Compound & System & Functional & Remark & γ_surf (mean of both faces, relative to the crystal and free NH3 and H2O at 0 K) [J/m^2] & E_rel (ref. bulk α corundum R3̄c + free NH₃ + free H₂O, T = 0 K) [meV per cation] & Substitution energy relative to the bare film per 3 O replaced with 2 N, with NH₃ as reactant and H₂O as product (negative if favourable) [eV] & Absolute electrostatic potential energy difference between the vacuum regions on either side of the slab [eV] \\
\hline
unsupported (011̄2) slab of corundum-type α-Al₂O₃ (space group R3̄c) containing 8 cation layers & 4.8 × 4.8 × 13.0 Å cell setting, each surface with 1 × (2 N in place of 3 O) per 24 Å² cell & LDA on r2SCAN+rVV10 geometries & not checked against measurements & 6.34 & 1201.9 & 6.530 & 0.00 \\